We ran r2SCAN on CeVAsO (space group P4/nmm) and found that its net magnetic moment μ is 0.01 μ_B/atom.